| Crystal | Method | Shortest bond from adsorbate C to surface Pt [Å] | C-C bond length within the adsorbate [Å] |
|---|---|---|---|
| adsorbed CH3CH2CH2CH2 on Pt(111) | rev-vdW-DF2 | 2.10 | 1.52 |